HSE06 predicts that CsLi2Sb in Fm-3m has a ΔHf of -0.40 eV atom⁻¹.
vdW-DF-cx gives Al2Cu2SeS3 in C2, #5 (remark: doubtful: it includes the strain energy of another functional's geometry) a ΔHf of -0.82 eV atom⁻¹.
r²SCAN+D3(BJ) predicts that MoWS3Te in P3m1, #156 has a ΔHf of -0.75 eV atom⁻¹.
rVV10 predicts that Sn3S4Se2 in C2/m has a ΔHf of -0.42 eV atom⁻¹.
r²SCAN predicts that ZnCu4Hf in F-43m, #216 has a ΔHf of -0.17 eV atom⁻¹.
TM gives La2Ir2Ag in Immm (remark: doubtful: it includes the strain energy of another functional's geometry) a ΔHf of -0.42 eV atom⁻¹.
r²SCAN gives HfAl5 in Cmmm a ΔHf of -0.22 eV atom⁻¹.
SOGGA gives ordered Zr0.5Ti0.5Cl3 in Fm-3m, #225 (remark: not the ground state; doubtful: it includes the strain energy of another functional's geometry) a ΔHf of -1.58 eV atom⁻¹.